{"formula": "CaSnGe", "sg": "Cmcm, #63", "xc": "DFT (r2SCAN)", "total DOS at the Fermi energy calculated with SOC [per eV per atom]": 0.41}
{"formula": "TlMn3I8", "sg": "R-3m", "xc": "r2SCAN+U+rVV10", "total DOS at the Fermi energy calculated with SOC [per eV per atom]": 0.24}
{"formula": "La2IrPt4Ga3", "sg": "P-4m2, #115", "xc": "DFT (r2SCAN)", "total DOS at the Fermi energy calculated with SOC [per eV per atom]": 0.70}
{"formula": "Ba5AcS6", "sg": "C2/m, #12", "xc": "r2SCAN+rVV10", "total DOS at the Fermi energy calculated with SOC [per eV per atom]": 0.22}
{"formula": "Sc6PTe3S2", "sg": "C2/m", "xc": "DFT (r2SCAN)", "total DOS at the Fermi energy calculated with SOC [per eV per atom]": 0.41}
{"formula": "Sr8RuIr3O16", "sg": "I-4", "xc": "DFT (r2SCAN)", "total DOS at the Fermi energy calculated with SOC [per eV per atom]": 0.19}
{"formula": "La4SbTeS2", "sg": "Imma", "xc": "r2SCAN+rVV10", "total DOS at the Fermi energy calculated with SOC [per eV per atom]": 0.48}
{"formula": "YMnTe3", "sg": "P2_1/m, #11", "xc": "r2SCAN+rVV10", "total DOS at the Fermi energy calculated with SOC [per eV per atom]": 0.34}
{"formula": "Ca5Au2Sb5", "sg": "C2/m, #12", "xc": "r2SCAN+rVV10", "total DOS at the Fermi energy calculated with SOC [per eV per atom]": 0.30}
{"formula": "MgFe4Sn6", "sg": "I-42m, #121", "xc": "DFT (r2SCAN)", "total DOS at the Fermi energy calculated with SOC [per eV per atom]": 0.42}
{"formula": "CuAmOTe", "sg": "P4/nmm", "xc": "DFT (r2SCAN)", "total DOS at the Fermi energy calculated with SOC [per eV per atom]": 0.72}
{"formula": "Hf2Co3Ni", "sg": "R-3m, #166", "xc": "DFT (r2SCAN)", "total DOS at the Fermi energy calculated with SOC [per eV per atom]": 0.69, "cohesive energy with SOC [eV/atom]": 5.40}